First-principles data

At the PBEsol+SOC level, Fe₃Ni in No. 10 (uniaxial strain ε = -1% along [100]) shows a calculated band gap Eg of 0.0 eV.